DFT results

Task: estimate the RPBE//rev-vdW-DF2 result for HCOOH(ads) → HCO(ads) + OH(ads) on Mo(110) at an acac precoverage of 2.3 nm⁻² (1.75 nm² cell, acac: acetylacetonate) (remark: the layer rearranges into a higher form than its reference, and a lower one may exist; the layer rearranges into a lower form than its reference; the layer has a lower arrangement that the search missed).
Answer: reverse activation barrier from the separately adsorbed products 2.09 eV

Task: estimate the RPBE//rev-vdW-DF2 result for the dissociation of adsorbed HCOOH into adsorbed COOH and H on Rh(111) with 1.9 preadsorbed Cp ligands per nm² (1.57 nm² surface supercell).
Answer: reverse activation barrier from the separately adsorbed products 0.93 eV